Simulation summary

## Ru (0001), bare, reaction nPrCOOH → C4H7O2* + H* (by O-H scission; nPrCOOH = butanoic acid), slab cell with a surface area of 1.01 nm²
optB88-vdW//r2SCAN+rVV10 results
remark: not checked against measurements
reaction energy from the separated reactants to the adsorbed products, with the surface annealed: -2.08 eV

## hydroxylated α-cristobalite SiO2(101) with 4.9 single silanols per nm², reaction Hf-O-H* + TiCl4 → Hf-O-TiCl3* + HCl (next cycle's ligand exchange; following O-H* + HfCl4 → O-HfCl3* + HCl and then O-HfCl3* + H2O → O-HfCl2(OH)* + HCl and then O-HfCl2(OH)* + H2O → O-HfCl(OH)2* + HCl and then O-HfCl(OH)2* + H2O → O-Hf(OH)3* + HCl; the grafted Hf is bonded to one O and one OH of the surface), lateral cell area of 1.63 nm²
ωB97M-V//r2SCAN+rVV10 results
remark: not checked against measurements; other bonds change too
E_rxn (separated products vs. separated reactants): -0.35 eV
energy change from separated reactants to products still adsorbed on the surface: -0.59 eV
energy cost of desorbing the gaseous product from the surface: 0.24 eV

## surface reaction BH3(ads) + F(ads) → BH2(ads) + HF(ads) on Rh(111)
RPBE//rev-vdW-DF2 results
remark: not checked against measurements
energy change of the surface reaction, each species adsorbed on its own: -0.30 eV

## amorphous Al2O3 film surface with an areal OH density of 7.2/nm², reaction O-H* + MoO2Br2 → O-MoO2Br* + HBr, slab cell with a surface area of 1.11 nm²
optB88-vdW//r2SCAN+rVV10 results
remark: not checked against measurements; one patch of a glass that a learned potential made; other bonds change too; the slab has a lower form
reaction energy to the adsorbed products, relative to the separated reactants: -1.46 eV
reaction energy including product desorption, relative to the separated reactants: -0.93 eV
reaction energy for desorption of the gaseous product: 0.53 eV